First-principles data

Compound	System	Method	Remark	IR intensity per cell with the field normal to the surface [km/mol]
bare rhodium (111) substrate	band of the antisymmetric Mo-F stretch of F bonded to Mo and Rh (the lower in wavenumber of 2 such; one mode per cell) at the reacting site after the step MoF6 → MoF5* + F*, 1.0 nm² supercell	rev-vdW-DF2	not checked against measurements; the product may have lower forms	0.0
Si(001)-(2×1) surface terminated with hydrogen except at the reaction site	band of the antisymmetric deformation of GeH3 bonded to Si (mixed with the antisymmetric deformation of GeH3 bonded to Ge; 2 modes per cell) at the reacting site after the step Ge2H6(g) → GeH3* + GeH3* (at the two atoms of one dimer (bare Si and bare Ge)), 2.4 nm² supercell	rev-vdW-DF2	not checked against measurements; the product may have lower forms	1.3
α-cristobalite SiO2(101) with 4.9 single silanols per nm²	band of the bend of OH bonded to Si (mixed with the motion of the slab's own bonds; the lower in wavenumber of 2 such; one mode per cell) at the reacting site after the step O-HfBr3* + NH3 → O-HfBr2(NH2)* + HBr (earlier: HfBr4 binds at O-H and loses Br as HBr), 1.6 nm² cell	r2SCAN+rVV10	not checked against measurements; the product may have lower forms; less sure, as it couples to atoms that were held	97
bare Ru(0001)	band of the symmetric Ru-Si stretch of SiH bonded to three Ru (one mode per cell) at the reacting site before the step SiH2* → SiH* + H* (earlier: SiH4 dissociates at its bond to H, then the fragment gives H to the face), 1.0 nm² cell	rev-vdW-DF2	not checked against measurements; one H had left the Si atom beforehand, which the equation doesn't show	2.7
hydroxylated (0001) surface of α-Al$_2$O$_3$ at a bridging OH coverage of 15.3 nm⁻²	band of the symmetric Mo-F stretch of F bonded to Mo (mixed with the Al-O stretch of OH bonded to two Al; bend of OH bonded to two Al; one mode per cell) at the reacting site before the step O-H* + O-MoF5* → (O)2MoF4* + HF (earlier: MoF6 binds at O-H and loses F as HF), 1.4 nm² supercell	r2SCAN+rVV10	not checked against measurements; less sure, as it couples to atoms that were held	46
Ir(111), with a quarter layer of O in fcc hollows (2×2)	band of the C-H stretch of CH bonded to two C and Ru (5 modes per cell) at the reacting site after the step RuCp2 → Ru(C5H5)* + C5H5*, 1.0 nm² cell	rev-vdW-DF2	not checked against measurements; the product may have lower forms	1.5
hydroxylated h-La$_2$O$_3$(0001) (10.0 OH nm⁻²)	band of the bend of OH bonded to three La (the lower in wavenumber of 2 such; 5 modes per cell) at the reacting site after the step O-H* + MoO2Cl2 → O-MoO2Cl* + HCl, 1.2 nm² supercell	r2SCAN+rVV10	not checked against measurements; one of several forms of this termination; the product may have lower forms	8.9
bare molybdenum (110) substrate	band of the skeletal bend at N bonded to two C and two Mo (mixed with the rock of CH3 bonded to N; symmetric Mo-N stretch of N bonded to two C and two Mo; one mode per cell) at the reacting site before the step NMe2* → MeN=CH2* + H* (earlier: NMe2 is adsorbed alone), 1.1 nm² supercell	DFT (PBEsol)	not checked against measurements	0.0